| formula | space group | method | result |
|---|---|---|---|
| Al$_{4}$BiSb$_{3}$ | I$\bar{4}$2m | r2SCAN meta-GGA | E$_{f}$ -0.20 eV atom⁻¹ |
| BaLa$_{3}$Sb$_{3}$ (01$\bar{1}$2) surface | R3c | r2SCAN meta-GGA | surface formation energy 0.70 J m⁻² |